DFT results

According to r2SCAN, BaIn₆ in P4/nbm has an Im ε_inter at ħω = 3 eV of 14 and an Im ε_inter at ħω = 5 eV of 3.2.

According to r2SCAN, Y₂ScNi₉ in R3̄m has an average volume per atom of 13.8 A^3/atom.